Computed values

bimolecular gas-phase exchange In(CH3)3 + BBr3 → In(CH3)2Br + BBr2CH3 by r²SCAN-D4//ωB97X-D3(BJ) (remark: not checked against measurements) -> enthalpy barrier at 298 K with respect to the free reactants on the singlet potential energy surface 11.0 kJ/mol
beta-Si3N4 (space group P63/m), Hf on Si's site, charge -2, no free-carrier scattering, 1e20 defects/cm³ by HSE06 (partly with r²SCAN force constants) + T-matrix and Boltzmann transport (remark: the same calculation in r2SCAN missed its lab check on dopants that give free carriers; the defect's scattering is probably a little low; this method makes the pure crystal's conductivity far too high) -> in-plane (⊥ c) lattice thermal conductivity at 300 K 39.5 W m-1 K-1, κ_ph(300 K) along c 64.9 W m-1 K-1